First-principles data

BiLa$_2$O$_4$Br (P4mm, #99)
functional: HSE06
calculated least direct gap: 3.17 eV

Tl2ZnSe2 (P-4m2)
functional: r²SCAN+rVV10
calculated least direct gap: 1.35 eV

CsPH$_2$ (Amm2, #38)
functional: r²SCAN+rVV10
calculated least direct gap: 2.18 eV

Bi$_3$O$_2$S$_3$ (I4/mmm, #139)
functional: HSE06
calculated least direct gap: 0.84 eV